Simulation summary

Nb6Mo5Cu (Immm) by DFT-r2SCAN -> formation energy -0.06 eV per atom
Ca$_{5}$As$_{8}$ (C2/m, monoclinic) by r2SCAN+rVV10 -> formation energy -1.00 eV per atom